Calculated properties

| formula | symmetry | case | method | remark | substitution energy [eV] |
|---|---|---|---|---|---|
| Ca2IrPt3Al4 | C222 | Ga substituting for Al (site 1 of 3), 1 in 12 | SOGGA11 | doubtful: it includes the strain energy of another functional's geometry | 0.57 |
| gamma titanium aluminide | - | Sn at the Ti position, 1/16 substitution | DFT-PBEsol | - | 0.80 |
| T′-La2CuO4 | I4/mmm | Nb substituting for La, 1 in 10 | DFT-r2SCAN | - | 0.65 |
| Mg2Au3Ag3 | Immm | Hg substituting for Au (14-fold site), 1 in 12 | BEEF-vdW | doubtful: it includes the strain energy of another functional's geometry | 0.83 |
| orthorhombic Ta$_{3}$B$_{4}$ | Immm | vanadium at the Ta position (12-fold site), 1/15 substitution | MACE-MPA-0 (machine-learned potential) | - | 0.26 |
| rhombohedral ordered Cd$_{0.25}$Hg$_{0.75}$Se$_{0.75}$Te$_{0.25}$ | R3m | Bi at the Hg position, 1/12 substitution | PET-OMat-S (machine-learned potential) | - | 0.21 |
| CoBiAsO5 | P-1 | Sn substituting for Bi, 1 in 4 | DFT-HSE06 | - | 0.52 |
| La6Sn2NO | Fm-3m | Bi substituting for Sn, 1 in 8 | vdW-DF3-opt2 | doubtful: it includes the strain energy of another functional's geometry | 0.08 |
| tetragonal InGa$_{2}$As$_{2}$Sb | I$\bar{4}$m2 | Si at the Ga position, 1/10 substitution | DFT-PBEsol | doubtful | 0.80 |
| trigonal MgCdZn$_{4}$O$_{6}$ | P3 | Ga at the Zn position (site 1 of 2), 1/12 substitution | MACE-MPA-0 (machine-learned potential) | - | -0.63 |
| NbSn3S8 | P3m1 | I substituting for S (site 3 of 8), 1 in 24 | DFT (LDA) | doubtful: it includes the strain energy of another functional's geometry | 0.31 |
| trigonal ZrRuAl | P31m | Cd at the Al position, 1/9 substitution | DFT-r2SCAN | - | 1.43 |
| Ta2W3S5Se5 | Cm | P substituting for Se (site 1 of 5), 1 in 15 | vdW-DF-cx | doubtful: it includes the strain energy of another functional's geometry | 1.19 |
| orthorhombic Cs$_{3}$Ag$_{2}$Cl$_{3}$Br$_{2}$ | Fmmm | Se at the Cl position (next to 6 Cs), 1/9 substitution | vdW-DF2 | doubtful: it includes the strain energy of another functional's geometry | 3.03 |
| tetragonal ZrIr$_{2}$Pd | P4/mmm | Sc at the Zr position, 1/8 substitution | DFT-HSE06 | - | 0.35 |
| Cu2HgSnS4 | I-42m | Ti substituting for Sn, 1 in 4 | PET-OMAD-S (machine-learned potential) | - | -2.21 |
| rhombohedral Mg$_{2}$PbMnO$_{6}$ | R3 | Sb at the Mg position (site 1 of 2), 1/8 substitution | r²SCAN+rVV10 | - | 2.79 |
| orthorhombic RuRh$_{5}$Al$_{6}$ | Immm | Ga at the Al position (next to 6 Rh and 2 Ru), 1/12 substitution | rev-vdW-DF2 | doubtful: it includes the strain energy of another functional's geometry | 0.78 |
| Cu9Zn2Ge | P4/mmm | Cd substituting for Zn, 1 in 8 | DFT-r2SCAN | - | 0.66 |
| BaLaTi2O6 | P4/mmm | Hf substituting for Ba, 1 in 4 | DFT-PBEsol | - | 4.70 |
| tetragonal Ca$_{2}$Au$_{3}$InAl$_{4}$ | P$\bar{4}$m2 | Hg at the In position, 1/4 substitution | DFT-HSE06 | - | 0.05 |
| monoclinic ZrCoSi | P2$_{1}$/m | As at the Si position (next to 3 Co and 6 Zr), 1/12 substitution | DFT-HSE06 | doubtful: it includes the strain energy of another functional's geometry | -0.44 |
| monoclinic In$_{5}$AlAs$_{2}$Sb$_{4}$ | Pm | Pb at the In position (site 1 of 5), 1/10 substitution | SCAN+rVV10 | doubtful: it includes the strain energy of another functional's geometry | 0.96 |
| FePt3Ni12 | Fmmm | Au substituting for Ni (next to 8 Ni and 4 Pt), 1 in 24 | PET-OMat-S (machine-learned potential) | - | 0.63 |